DD-r2SCAN predicts that the (H_i + Cl_C) complex in 4H-SiC (energetically preferred configuration in each charge state) (remark: its two charges lie on unlike sites or axes; not checked against measurements) has an E(1+/0) - E_VBM of 2.73 eV, a pressure coefficient of ε(+1/0) − E_V of 4 meV/GPa and a d[E_C − ε(+1/0)]/dP of -1 meV/GPa.
r2SCAN+rVV10 gives polar orthorhombic (Pca21) Hf0.5Zr0.5O2 with Sc on 3.12% of the cation sites and Ta on 3.12% of the cation sites (stress-free, one quasi-random Hf15Zr15ScTaO64 cell, uniform polarization reversal with the polar and spacer layers swapping roles) (remark: another path to the same state is lower) a volume per cation site at the transition state of 35.62 Å^3 and a theoretical band gap (at the transition state) of 4.66 eV.
ωB97M-V/C-PCM//B3LYP-D4 gives acid-mediated hydrolysis of the silicon–chlorine bond by aqueous H3O⁺ on a halogen-etched silicon surface modeled as a Si(SiH3)3–Cl cluster (microsolvated by 3 extra waters, 1 mol/L etchant, associative route) (remark: this method missed its lab check; probably too high, as the hydronium must stay beside the bond) a ΔG(separated reactants → reactant complex) at 25 °C of 42.9 kJ/mol, a Gibbs energy of the addition intermediate at 25 °C measured from the isolated reactants of 74.4 kJ/mol, a free-energy change from the separated reactants to the second transition state (Si–Cl bond scission accompanied by hydrogen transfer) at 25 °C of 94.3 kJ/mol and a Gibbs free energy change from the separated reactants to the product complex at 25 °C of 80.8 kJ/mol.
RPBE//rev-vdW-DF2 gives the reaction 2 Rh(acac)3(g) + 15/2 Al(CH3)2Cl(g) → Rh2Al5(s) + 5/2 AlCl3(g) + 6 CH3CHCH2(g) + 6 C2H4(g) + 3/2 C2H2(g) + 12 CO(g) + 12 H2(g) (acac: acetylacetonate) (remark: this method missed its lab check, putting depositions too far uphill) an electronic energy of reaction of 18.70 eV, a thermodynamic driving force as ΔG of reaction at 200 °C, each gas at 1 bar of -4.60 eV, a thermodynamic driving force as ΔG of reaction at 300 °C, each gas at 1 bar of -8.72 eV and a thermodynamic driving force as ΔG of reaction at 400 °C, each gas at 1 bar of -12.82 eV.
RPBE//rev-vdW-DF2 gives SiHCl3* decomposition to SiCl3* + H* on the Si termination of C49-TiSi2(021) in the a < c < b cell setting a transition-state energy relative to the gas-phase reactant of 0.70 eV.
DFT (r2SCAN) gives an O atom (bonded to 2 Ga and 1 Zn; 2.81 Å from the defect) at interstitial H (charge -1; as a hydroxyl; nearest metals Zn at 2.5 Å, In at 2.9 Å, Ga at 3.3 Å, Ga at 3.4 Å and Zn at 3.6 Å) in amorphous InGaZnO4 of low density (4.75 g/cm³) (remark: such values missed their lab check; a learned potential made the glass; it may ionize in a larger cell; metals trap two of the electrons, and in HSE06 such forms are almost never as stable as charge +1) a C_Q(¹⁷O) of 5.50 MHz and an electric field gradient asymmetry parameter of 0.41.
rev-vdW-DF2//r2SCAN+rVV10 predicts that the reaction O-H* + SiH3(NiPr2) → O-SiH2(NiPr2)* + H2 (SiH3(NiPr2) = (diisopropylamino)silane) on a-SiO2 slab with 4.1 surface OH per nm² (1.45 nm² periodic slab model) (remark: not checked against measurements; one patch of a glass that a learned potential made; the gaseous product is hardly bound there; the slab has a lower form) has a reaction energy from the separated reactants to the adsorbed products of -1.30 eV.
ωB97M-V/SMD//B3LYP-D4 with no outer waters predicts that the complex formation equilibrium [Co(H2O)6]³⁺ + C2H8N2 ⇄ [Co(C2H8N2)(H2O)4]³⁺ + 2 H2O in aqueous medium (ligand, in any protonation state: ethylenediamine) (remark: this method missed its lab check; the method's mean absolute error on like measurements is 8.1 log units) has a base-10 logarithm of the binding constant K at 25 °C of 28.6 and a standard reaction free energy ΔG° at 25 °C of -163.3 kJ/mol.
DFT-PBEsol gives the As_In defect in bixbyite In2O3 (Ia-3) (indium site of S6 point symmetry, defect with charge +2 e) a smallest eigenvalue of the on-site force-constant matrix of As of 21.7 eV/Å², an As self-force constant in the principal direction of intermediate stiffness of 26.6 eV/Å² and an on-site IFC of As (stiffest axis) of 26.6 eV/Å².
transition-state theory on HSE06-D3(BJ)//r2SCAN+rVV10 predicts that the reaction N-TaCl4* + NH3 → N-TaCl3(NH2)* + HCl (co-reactant's ligand exchange; following N-H* + TaCl5 → N-TaCl4* + HCl; the grafted Ta is bonded to one N of the surface; one surface proton has also moved) on β-Si3N4 (0001) surface with NH2 and NH densities of 6.0 and 6.0 nm⁻², respectively (1.50 nm² simulation cell) (remark: r2SCAN+rVV10 missed its lab check on barriers; the products lie above the transition state; the saddle may be that of another motion) has a log10 k_ads→TS (k in s⁻¹) at 400 °C of 3.4.
HISS predicts that interstitial H near the interface of amorphous Al2O3 on amorphous InGaZn4O7 (3.9 Å into the amorphous Al2O3 from interface 1, bonded to 1 O at charge +1, bonded to 2 Al at charge -1) (remark: one site in one model; a metastable level in HSE06; the same calculation in HSE06 missed its lab check) has a thermodynamic transition level ε(0/-1) relative to the valence band maximum of amorphous InGaZn4O7 of 2.28 eV.
RPBE//r2SCAN+rVV10 gives the reaction Mo(cht)(CO)3 → Mo(cht)(CO)2* + CO (Mo(cht)(CO)3 = tricarbonyl(cycloheptatriene)molybdenum) on TiN(111) with θ(O) = 1 at the next N sites and θ(H) = 1/3 on top of the O (0.93 nm² periodic slab model) (remark: r2SCAN+rVV10 missed its lab check on barriers; a higher saddle may lie on the way) an E_a from the adsorbed state of 2.33 eV and an apparent activation energy relative to the separated reactants of 2.55 eV.
CCSD(T)//PBE0-D3(BJ) gives the gas-phase reaction SnCl3(NHiPr) → SnCl3(NH2) + propene (remark: not checked against measurements) a one-step activation enthalpy at 298 K of 279.3 kJ/mol.
DFT-PBEsol gives In-doped wurtzite Al0.83Sc0.17N with In on 2.08% of cation sites (0 GPa, Al39Sc8InN48 quasirandom supercell, single configuration) (remark: the same calculation in r2SCAN+rVV10 missed its lab check) a kt² of 12.5 %.
r2SCAN+rVV10 gives the polar Pca2₁ phase of HfO2 with 6.25 cat.% Pr and compensating vacancies on 1.56% of O sites (at zero stress, single quasirandom Hf30Pr2O63 supercell without domain walls, tensor axes: 1 long axis, 3 along P (P = 0 in fluorite)) (remark: not checked against measurements) a piezoelectric tensor component e33 of -1.50 C m⁻², a piezoelectric tensor component e31 of -1.57 C m⁻², a piezoelectric tensor component e32 of -1.53 C m⁻², a piezoelectric tensor component e15 of -0.27 C m⁻² and a piezoelectric tensor component e24 of 0.59 C m⁻².
HSE06 on r2SCAN geometries predicts that an O atom (bonded to 2 In and 2 Ga; 3.53 Å from the defect) at interstitial H (charge +1; as a hydroxyl; nearest metals Ga at 2.5 Å, Ga at 2.6 Å, Ga at 2.6 Å, In at 2.8 Å and In at 2.9 Å) in amorphous indium-gallium oxide (2:1 In:Ga) (remark: such values missed their lab check; a learned potential made the glass) has a C_Q(¹⁷O) of 2.54 MHz.